Computed values

crystal  symmetry  case  functional  electronic DOS in a window of about ±0.4 eV centered on the Fermi energy [states/eV per atom]
TaWS2Se2  P3m1  neutral S interstitial, 24-atom cell  r2SCAN meta-GGA  0.280
TaSnS$_4$  P$\bar{3}$m1  neutral Sn-on-S antisite (next to 3 Ta), supercell size: 24 atoms  PBE+D3(BJ)  0.375